Simulation summary

Formula	Space group	System	Theory	Remark	Result
Hf1 Mo1 N4 Ti2	Pmmm, No. 47	lattice parameters set to HfZrTi<sub>2</sub>N<sub>4</sub> values	BLYP	-	density of states within about 0.2 eV of the Fermi energy 0.492 states/eV per atom
Cu1 Ga1 Ni1	Amm2, No. 38	-	r²SCAN+rVV10	-	cell volume per atom 13.8 Å^3/atom
Bi1 Na2 O4 Y1	P2/m, No. 10	under an applied pressure of 7.5 GPa	PBEsol	without LO-TO splitting	highest phonon wavenumber at q = 0 (without LO–TO splitting) 498 cm^-1
MgCu4Al	F-43m	-	LDA	-	density of states within about 0.2 eV of the Fermi energy 0.460 states/eV per atom
Ge2 Si4 Ti2 V1	C222, No. 21	-	MACE-MPA-0 (machine-learned potential)	-	E<sub>f</sub> -0.46 eV/atom
As1 N2 S1 Ti4	P-6m2, No. 187	-	r²SCAN	-	cell length a 3.188 Å; unit-cell parameter c 11.33 Å; density 5.434 g/cm^3; avg. NN distance r<sub>NN</sub> 2.232 Å
Ca1 F6 Te1	Fm-3m, No. 225	-	WC	-	m<sub>h</sub>* (harmonic average over directions) 1.270 m0
Cd1 F6 Pb1	R-3, No. 148	+3% (0001) biaxial strain	LDA	without LO-TO splitting	highest phonon wavenumber at q = 0 (without LO–TO splitting) 512 cm^-1